First-principles data

According to ωB97X-D3(BJ), the gas-phase reaction GeH4 + (CH3)3CNH2 → GeH3NHC(CH3)3 + H2 has a new Ge–N bond length in the first product of 1.84 Å, a Mayer bond order between the newly bonded Ge and N atoms in the first product of 1.03, a Hirshfeld atomic charge of germanium in product 1 of 0.32 e, a new H-H bond length (product 2) of 0.76 Å and a Mayer bond index for the second product's new H-H bond of 1.00.
At the DFT-r2SCAN level, Al/Mo co-doped orthorhombic Pbcn HfO2 with 12.5% Al and 6.25% Mo on the cation sites (unstressed, disorder represented by a single Hf26Al4Mo2O64 quasirandom cell) (remark: not checked against measurements) shows a relative energy with respect to the ferroelectric Pca2_1 phase of -48.5 meV per formula unit.
At the PBEsol on r2SCAN geometries level, Rh migration by the vacancy mechanism in OsAl [Pm-3m] (on Al's site, paired with a vacancy of Al, rich limits set by the pure elements or spontaneous vacancies, ignoring other compounds) (remark: the same calculation in r2SCAN missed its lab check; a lower, disordered structure isn't counted; an upper bound; diffusion in real samples may be far faster) shows a diffusion activation energy at the equilibrium vacancy concentration under Os-rich conditions of 5.94 eV and a diffusion activation energy at the equilibrium vacancy concentration under Al-rich conditions of 6.65 eV.
According to r2SCAN on HSE06 geometries, a Mn_Al center in α-Al2O3 (charge 0, spin 2, about C1 symmetry, nucleus: O with 3 Al at 1.87 to 2.00 Å and 1 Mn at 1.88 Å, 1.88 Å from the atom with the most spin) (remark: in a test radical the isotropic part was over 25% off the all-electron value) has a ¹⁷O isotropic hyperfine coupling constant of 0.14 MHz and an axial component of the ¹⁷O hyperfine tensor, (A∥ − A_iso)/2 of 2.28 MHz.
According to HSE06 on r2SCAN geometries, a Zn atom (bonded to 5 O at 1.93 to 2.49 Å) in non-crystalline Ga-Zn oxide of metal composition Ga:Zn = 1:5 (defect-free, melt-quenched sample 7) (remark: such values missed their lab check; a learned potential made the glass) has a ⁶⁷Zn quadrupole coupling constant (C_Q) of -30.0 MHz.
According to DFT-HSE06, a B_Si-N_O pair in sinoite (Si2N2O) (charge -1, spin 1/2, about C1 symmetry, nucleus: N with 3 Si at 1.71 to 1.74 Å, 2.72 Å from the atom with the most spin) has an isotropic part of the nitrogen-14 hyperfine tensor of 8.25 MHz, a dipolar hyperfine coupling T of ¹⁴N (A∥ = A_iso + 2T) of 2.04 MHz, a CQ(¹⁴N) of -2.13 MHz, an asymmetry parameter η of 0.07, a N↑ − N↓ in the atom's Voronoi cell of 0.035 electrons and an integrated s spin density inside the atomic PAW sphere of 0.003 electrons.
According to DFT-r2SCAN, B segregated at the Σ5 (210)[001] symmetric tilt grain boundary in fcc Au (most stable site, solute coverage of 1 atom per 0.76 nm²) has a d_min(B-Au) at the B solute of 2.18 Å, a Bader charge on the B solute atom of 0.42 e and a volume of the Voronoi polyhedron around the B solute of 11.4 Å3.
According to rev-vdW-DF2, a supported Mn_4 cluster on a single layer of MoSe2 (lowest-energy isomer identified, without surface reaction) (remark: the same calculation in r2SCAN+rVV10 missed its lab check; rests on an intact structure that is metastable against reacting with the surface) has an energy cost of splitting off one atom as an isolated adatom of 1.37 eV and an energy required to break up into separate 2- and 2-atom clusters on the surface of 2.10 eV.
At the transition-state theory on ωB97M-V//r2SCAN+rVV10 level, the reaction Ge-H* + SiCl4 → Ge-Cl* + SiHCl3 (ligand's swap with surface hydrogen) on H-terminated Ge(100)-(2×1) with one H per dimer atom (slab model with a 1.28 nm² lateral cell) (remark: not checked against measurements) shows a log10 r (r in s⁻¹ per free site), from the gas phase at 1 Torr and 100 °C of -16.2, a log10 r (r in s⁻¹ per free site), from the gas phase at 1 Torr and 200 °C of -12.4, a log10 r (r in s⁻¹ per free site), from the gas phase at 1 Torr and 300 °C of -10.0, a log10 r (r in s⁻¹ per free site), from the gas phase at 1 Torr and 400 °C of -8.2, a log k (base 10, s⁻¹) referenced to the adsorbed state, T = 100 °C of -10.5 and a log k (base 10, s⁻¹) referenced to the adsorbed state, T = 200 °C of -5.7.
According to optB88-vdW//rev-vdW-DF2, the reaction SiH2CH3* → SiHCH3* + H* on Ni/Si-terminated NiSi(010) (axes b < a < c) (remark: not checked against measurements; a bond is so stretched that an adsorbate may be little more than its pieces) has a reaction energy for separately adsorbed reactants and products of -0.62 eV.
According to DFT-PBEsol, polar orthorhombic (Pca21) ZrO2 with Gd on 12.5% of the cation sites and compensating vacancies on 3.12% of the O sites (biaxially strained (+2%) (001) film, single Zr28Gd4O62 SQS, coherent polarization reversal by exchange of the polar and nonpolar spacer layers) (remark: the same calculation in r2SCAN+rVV10 missed its lab check; a more distorted form of the stress-free polar phase is lower; real films switch at far lower fields) has an ideal coercive field from the steepest point of the switching energy profile, forward of 5.7 MV/cm and an intrinsic Ec from the steepest slope of the path (backward) of 2.6 MV/cm.
According to harmonic transition-state theory on optB88-vdW//rev-vdW-DF2, the reaction Rh(acac)(cod)* → Rh(CH3C(O)CHC(CH2)O)(cod)* + H* on Rh(111) precovered with 11.4 Al per nm² (1.57 nm² cell, acac: acetylacetonate, cod: 1,5-cyclooctadiene) (remark: the same calculation in rev-vdW-DF2 missed its lab check on clean surfaces' barriers; a bond is so stretched that an adsorbate may be little more than its pieces; the layer has a lower arrangement that the search missed; the surface itself rearranges; the search may have missed a lower arrangement of the layer; may be too fast, as any rise to the separated fragments isn't counted) has a log10 kf(200 °C) in s⁻¹ of -2.9, a log10 kf(300 °C) in s⁻¹ of -0.2 and a log10 kf(400 °C) in s⁻¹ of 1.8.
According to DFT-r2SCAN, interstitial-type O defect near the interface of a monoclinic ZrO2(001) layer on non-crystalline SiO2 (amorphous SiO2 layer, 4.1 Å away from interface 1, bonded to 2 silicon atom(s) when the charge is 0 and 2 when it is -2) (remark: one site in one model; includes a wider rearrangement of the stack; the defect moves or rebonds away from this site; not converged with the cell's size; its depth differs with its charge; the same calculation in HSE06 missed its lab check) has a spacing of the (q/q−1) and (q+1/q) charge transition levels, U_eff = ε(q/q−1) − ε(q+1/q), at q = -1 of -1.41 eV.
At the DFT-HSE06 level, an Ag_Zn-H_i pair in wurtzite ZnO [#186] (charge +1, spin 1/2, about Cs symmetry, nucleus: H with 1 O at 0.97 Å and 1 Ag at 2.05 Å, part of the defect, 2.05 Å from the atom with the most spin) (remark: sensitive to the k-mesh) shows a weakest principal component of the ¹H hyperfine interaction of -0.75 MHz, a middle principal ¹H HFC value by magnitude of -2.64 MHz and a largest-magnitude principal value of the ¹H hyperfine tensor of 6.55 MHz.
According to DFT-r2SCAN, AlP (F-43m) with Be on 3.12% of the Al sites (7.6×10²⁰ cm⁻³) (periodic array of neutral dopants, at the undoped r2SCAN lattice, no spin-orbit coupling) (remark: the same calculation in HSE06 missed its lab check) has a calculated Δ(EC − EV) on doping for the host-like band edges of -0.017 eV.
According to LAK on r2SCAN geometries, an In atom (neighbours O at 2.10, 2.14 and 2.17 Å; nearest metal Ga at 2.96 Å; 1.73 Å from the defect) with the most spin in its sphere at an O vacancy holding one H (charge 0; as H on metal; the missing O was bonded to 2 In and 1 Ga; nearest metals Ga at 1.6 Å, In at 1.7 Å, Ga at 3.3 Å, In at 3.4 Å and Zn at 3.5 Å) in a-In–Ga–Zn–O with cation ratio In:Ga:Zn = 2:1:2 (remark: a learned potential made the glass; it may ionize in a larger cell; this form is never the stable one in HSE06) has a local s spin magnetization inside the PAW sphere of 0.204 electrons, a p-orbital spin population in the atom's PAW sphere of 0.098 electrons and a d-orbital spin population in the atom's PAW sphere of -0.007 electrons.